Simulation summary

| Compound | Space group | System | Theory | Remark | ⁶⁹Ga principal hyperfine coupling constant (smallest in magnitude) [MHz] | Intermediate-magnitude principal value of the ⁶⁹Ga hyperfine tensor [MHz] | Principal value of A(⁶⁹Ga) with the greatest magnitude [MHz] |
|---|---|---|---|---|---|---|---|
| wurtzite GaN | - | N_i–Fe_Ga, charge -1, spin 3/2, about Cs symmetry, nucleus: Ga with 5 N at 1.92 to 2.03 Å, 3.17 Å from the atom with the most spin | DFT-HSE06 | the isotropic part lacks core polarization | 12.7 | 14.5 | 16.5 |
| zinc-blende GaAs | F-43m | Pt on Ga's site, charge -2, spin 1/2, about Cs symmetry, nucleus: Ga with 4 As at 2.42 to 2.47 Å, 3.89 Å from the atom with the most spin | DFT-HSE06 | the isotropic part lacks core polarization | 110 | 111 | 123 |